DFT results

reaction MoF5(g) + 5/2 H2(g) → Mo(s) + 5 HF(g) by ωB97M-V with measured sublimation enthalpies (remark: this method missed its lab check) => ΔH_298K for the reaction -0.63 eV